We ran LAK on r²SCAN geometries on an O atom (bonded to 2 In, 1 Ga and 1 Zn; 2.77 Å from the defect) at an O vacancy (charge 0; the missing O was bonded to 2 In and 1 Zn; nearest metals Zn at 1.7 Å, In at 1.8 Å, In at 2.3 Å, Ga at 3.2 Å and Ga at 3.2 Å) in a-InGaZnO4 obtained at a quenching rate of 270 K ps⁻¹ (remark: such values missed their lab check; a learned potential made the glass) and found that its ¹⁷O quadrupole coupling C_Q (eQV_zz/h) is -2.78 MHz.
When wurtzite Ga0.75Sc0.25N with Y on 16.7% of the cation sites (stress-free, one quasi-random Ga28Sc12Y8N48 cell, uniform polarization reversal through the layered hexagonal structure) is calculated with r²SCAN+rVV10, the average volume per cation in the transition-state structure is 25.05 Å^3, the c/a ratio at the transition state is 1.316 and the calculated E_gap (at the transition state) is 1.7 eV.
We ran r²SCAN-D4//ωB97X-D3(BJ) on the gas-phase dissociative ionization e⁻ + InMe3(SMe2) → InMe3 + Me2S⁺ + 2 e⁻ (remark: not checked against measurements) and found that its thermodynamic threshold energy at 0 K is 8.96 eV.
We ran LAK on r²SCAN geometries on an O atom (bonded to 2 In and 1 Ga at 1.82 to 2.12 Å) in amorphous In-Ga-Zn-O (In:Ga:Zn = 2:1:1) (defect-free, quenched sample 7) (remark: such values missed their lab check; a learned potential made the glass; the sign means little, as η is near 1) and found that its ¹⁷O quadrupole coupling C_Q (eQV_zz/h) is -3.11 MHz.
When the aqueous equilibrium [SiF4(OH)]⁻ + HF ⇌ [SiF5(H2O)]⁻ is calculated with r²SCAN-D4/SMD//B3LYP-D4 with no outer waters (remark: not checked against measurements, and ωB97M-V/SMD's mean absolute error on binding constants is 8.1 log units), the log K value for the reaction at 25 °C is 5.0.
When scandium and niobium co-doped HfO2, antipolar orthorhombic phase (Pbca), at 12.5% and 12.5% of cation sites, respectively (stress-free, one quasi-random Hf24Sc4Nb4O64 cell) is calculated with HSE06 on r²SCAN+rVV10 geometries (remark: not checked against measurements), the highest occupied state relative to that of the ferroelectric Pca2_1 phase (anion alignment) is -0.10 eV and the lowest unoccupied level relative to that of the polar Pca21 phase, aligned at the anions is -0.11 eV.
When adsorbed HCOOH on hydroxylated hexagonal-phase La2O3(0001) with a hydroxyl density of 10.0 OH nm⁻² (coverage 0.83 per nm², intact) is calculated with RPBE-D3//r²SCAN+rVV10 (remark: not checked against measurements; one of several forms of this termination; the surface is metastable, as it has a lower form; at best metastable, as a reacted form is lower in r2SCAN+rVV10; a bond of the surface opens), the adsorption energy E_ads (negative = exothermic) is -0.25 eV.
We ran a mean-field microkinetic model on optB88-vdW//rev-vdW-DF2 (worse than guessing on published processes) on CoCl2/SiH2I2 thermal ALD of CoSi (CoCl2 dosed first) on Co/Si-terminated CoSi(100) (doses: 10 Pa for 2 s then 100 Pa for 10 s, with 5 s purges) (remark: this model missed its lab check; growth from the precursor alone may be false; some by-products' volatility is assumed; self-limited growth, off the film's composition; the amount may depend on the film's assumed reach) and found that its net Co GPC at 300 °C is 21 atoms/nm² and its net Si GPC at 300 °C is 41 atoms/nm².
When zincblende Al0.75Sc0.25N with 8.33% of the cations replaced by Hf and 8.33% of the anions by C (stress-free, one quasi-random Al32Sc12Hf4C4N44 cell) is calculated with HSE06 on r²SCAN+rVV10 geometries (remark: this method missed its lab check), the calculated E_gap (counting any defect levels) is 2.8 eV.
When the gas-phase dissociative ionization e⁻ + CFCl2 → CFCl + Cl⁺ + 2 e⁻ is calculated with ωB97M-V//ωB97X-D3(BJ) (remark: not checked against measurements), the thermodynamic threshold energy at 0 K is 15.47 eV.
We ran r²SCAN on hydrogen impurity at the CSL Σ9 (114)[1-10] symmetric tilt boundary in fcc rhodium (most stable interstitial site, one solute atom per 1.23 nm²) (remark: this method missed its lab check) and found that its impurity segregation energy, bulk Rh interstitial site as zero (negative = exothermic segregation) is -0.21 eV.
When Ir [#225] (in shear on (110) along [001], other stresses relaxed) is calculated with r²SCAN, the relative volume change at 1.4% shear strain is 0.0 %, the relative volume change at 3.5% shear strain is 0.1 %, the relative volume change at 7% shear strain is 0.5 % and the relative volume change at 10.5% shear strain is 1.2 %.
When SiCl3N(CH3)2* → N(CH3)2* + SiCl3* over the Si-terminated (011) facet of RhSi (MnP-type structure, b < a < c) is calculated with harmonic transition-state theory on rev-vdW-DF2 (remark: this method missed its lab check on barriers; further bonds break past the saddle), the lg(k_fwd/s⁻¹) at 200 °C is 7.5, the lg(k_fwd/s⁻¹) at 300 °C is 8.3, the lg(k_fwd/s⁻¹) at 400 °C is 8.9, the log10 of the reverse rate constant in s⁻¹ at 300 °C, per site at unit coverages is 0.1 and the log10 of the probability of reaction per surface impingement from the gas at 300 °C is -1.9.
When Mg_Ga at the 180° (10-10) domain wall in wurtzite GaN (the zigzag inversion boundary IDB*, charge -1, one defect per 197 Å² of wall, wall moving held flat) is calculated with LDA on r²SCAN+rVV10 geometries (remark: not checked against measurements), the domain-wall motion barrier without the defect, for the same wall area is 6.737 eV.
We ran rev-vdW-DF2 on the reaction Al(Me-amd)(CH3)* → Al(Me-amd)* + CH3* on Ni(111) (Me-amd: N,N'-dimethylacetamidinate) (remark: this method puts whole depositions too far uphill) and found that its Δ_rE for separately adsorbed species is -0.01 eV.
We ran r²SCAN + T-matrix and Boltzmann transport on a P dopant on an O site (PO) in baddeleyite-type HfO2 (threefold O site, charge +5, P relaxed off the site, like an interstitial beside a vacancy, no free-carrier scattering, 1e20 defects/cm³, averaged over directions) (remark: this method missed its lab check on dopants that give free carriers; the defect's scattering is probably a little low; the host's anharmonic force constants fit less well than usual) and found that its phonon thermal conductivity at 200 K is 11.9 W/(m·K), its phonon thermal conductivity at 400 K is 7.06 W/(m·K) and its phonon thermal conductivity at 600 K is 5.20 W/(m·K).
When a Ge dopant on a Ga site (GeGa) in zinc-blende GaP is calculated with HSE06 (remark: a lower state may be missing; a charge may not be stable; this method missed its lab check on levels), the emission FWHM at 300 K for hole capture in charge state 0 is 0.28 eV.
We ran r²SCAN on (In, Y)-codoped w-AlN with In on 16.7% and Y on 16.7% of cation sites (stress-free, one quasi-random Al32In8Y8N48 cell) (remark: the same calculation in HSE06 missed its lab check) and found that its calculated E_gap (counting any defect levels) is 2.7 eV.
When the perovskite phase of LaAlO3 ((111) film at 0% biaxial strain, space group C2/c) is calculated with r²SCAN+rVV10 (remark: not checked against measurements; its symmetry isn't settled), the Al effective coordination number is 6, the maximum Al displacement from the ideal position is 0.00 Å and the maximum O displacement from the ideal position is 0.18 Å.
We ran transition-state theory on rev-vdW-DF2//r²SCAN+rVV10 on the reaction APTES → C9H22NO3Si* + H* (by N-H scission, opening one of the surface's Si-O bonds; APTES = (3-aminopropyl)triethoxysilane) on amorphous SiO2 with a methylated surface, used as a model of SiOCH, having 2.8 Si-CH3 and 1.4 OH per square nanometer (1.45 nm² cell, gas at 10 Pa) (remark: this method missed its lab check on sticking probabilities; one patch of a glass that a learned potential made; the product can fall back, so it assumes a further step that takes 1 s; the slab may have a lower form; with estimated vibrations) and found that its lg(r_net / s⁻¹) per site, competing pathways excluded, T = 150 °C is -11.3, its lg(r_net / s⁻¹) per site, competing pathways excluded, T = 250 °C is -12.7, its lg(r_net / s⁻¹) per site, competing pathways excluded, T = 350 °C is -13.7 and its lg(r_net / s⁻¹) per site, competing pathways excluded, T = 450 °C is -14.4.
When dissociative electron capture by gaseous CrO2 to give CrO + O⁻ is calculated with r²SCAN-D4//ωB97X-D3(BJ) (remark: not checked against measurements; the double hybrid and the other functionals disagree), the thermodynamic threshold energy at 0 K is 3.95 eV.
We ran HSE06 on Cl on O's site in monoclinic ZrO2 [P21/c] (charge 0, spin 1/2, on the O site with 3 Zr at a mean 2.09 Å, about C1 symmetry, nucleus: O with 4 Zr at 2.15 to 2.28 Å, 3.77 Å from the atom with the most spin) and found that its isotropic ¹⁷O hyperfine constant A_iso is -0.64 MHz, its ¹⁷O dipolar hyperfine coupling T (A∥ = a_iso + 2T) is -2.35 MHz, its nuclear quadrupole coupling constant of ¹⁷O is -0.49 MHz, its nuclear quadrupole coupling asymmetry η is 0.81, its Voronoi spin population of the atom is 0.023 electrons and its local p-channel spin population (PAW-sphere projection) is 0.008 electrons.
We ran CCSD(T)//ωB97X-D3(BJ) on the gas-phase dissociation CHCl2I → CCl2I + H (remark: not checked against measurements) and found that its bond cleavage energy at 0 K is 3.92 eV.
When a 6-atom Ti cluster on TiN(111), with a full layer of O in the places of the next N (lowest form found, unreacted with the surface) is calculated with RPBE (remark: the same calculation in r2SCAN+rVV10 missed its lab check; its magnetic state differs between methods; an idealized termination), the energy gain per atom on clustering of isolated adatoms (positive if clustering is favourable) is -0.93 eV, the energy per atom above the bulk-metal reference is 0.61 eV and the E_bind per atom, free-atom reference (positive = stable) is 4.20 eV.